the reaction CCHCHCHCO* → CCHCHCHC* + O* on Rh(111) precovered with 7.9 O per nm², 1.01 nm² cell | rev-vdW-DF2 (remark: this method missed its lab check on clean surfaces' barriers; the barrier may be too high, as the path starts above the reactants' lowest state; the layer rearranges into a higher form than its reference, and a lower one may exist; the search may have missed a lower arrangement of the layer) | energy of the transition state less that on the clean surface, both relative to the gas 2.60 eV
reaction Ru(cymene)(chd)* → Ru(cyclo[C(CH(CH3)2)CHCHC(CH2)CHCH])(chd)* + H* on Ru(0001) precovered with 10.1 H per nm², 1.59 nm² cell, chd: 1,3-cyclohexadiene, cymene: p-cymene | RPBE//rev-vdW-DF2 (remark: the search may have missed a lower arrangement of the layer) | energy of the transition state less that on the clean surface, both relative to the gas 0.39 eV
reaction Mo(PhEt)2* → Mo(cyclo[C(CHCH3)CHCHCHCHCH])(PhEt)* + H* on Mo(110) precovered with 9.1 NH per nm², 1.75 nm² cell, PhEt: ethylbenzene | r²SCAN+rVV10//rev-vdW-DF2 (remark: the same calculation in rev-vdW-DF2 missed its lab check on clean surfaces' barriers; the layer rearranges into a higher form than its reference, and a lower one may exist; it binds differently on the clean surface) | energy of the transition state less that on the clean surface, both relative to the gas 1.38 eV
surface reaction IrF_ad → Ir_ad + F_ad on O/Ir(211) (O precoverage 11.0 atoms nm⁻²), 1.09 nm² cell | r²SCAN+rVV10//rev-vdW-DF2 (remark: the same calculation in rev-vdW-DF2 missed its lab check on clean surfaces' barriers; the barrier may be too high, as the path starts above the reactants' lowest state; the layer rearranges into a higher form than its reference, and a lower one may exist; the search may have missed a lower arrangement of the layer) | energy of the transition state less that on the clean surface, both relative to the gas 1.73 eV
reaction MoH2Cp2* → MoHCp2* + H* on Si-terminated tetragonal MoSi2(112) precovered with 15.7 Si per nm², 1.65 nm² cell | RPBE//rev-vdW-DF2 (remark: the barrier may be far too high, as the path may not begin at the reactant's lowest pose; the search may have missed a lower arrangement of the layer; the layer is metastable; the clean surface was searched harder than the layer; the clean surface's value is doubtful) | energy of the transition state less that on the clean surface, both relative to the gas 0.30 eV
the reaction Ni(iPr-amd)2* → Ni(CH3CH(CH2)NC(CH3)NCH(CH3)CH3)(iPr-amd)* + H* on Al/Ni-terminated NiAl(110) precovered with 21.9 Ni per nm², 1.64 nm² cell, iPr-amd: N,N'-diisopropylacetamidinate | optB88-vdW//rev-vdW-DF2 (remark: the same calculation in rev-vdW-DF2 missed its lab check on clean surfaces' barriers; the barrier may be far too high, as the path may not begin at the reactant's lowest pose; the clean surface was searched harder than the layer; it binds differently on the clean surface) | energy of the transition state less that on the clean surface, both relative to the gas -1.71 eV
AlH(CH3)2* → AlH(CH3)* + CH3* on acac-precovered, Al-terminated θ-CuAl2(001) (2.2 acac/nm²), 1.83 nm² cell, acac: acetylacetonate | optB88-vdW//rev-vdW-DF2 (remark: the same calculation in rev-vdW-DF2 missed its lab check on clean surfaces' barriers; the layer has a lower arrangement that the search missed; the surface itself rearranges; counts from the reactant's rearranged layer; the clean surface's cell may differ in width) | energy of the transition state less that on the clean surface, both relative to the gas -0.10 eV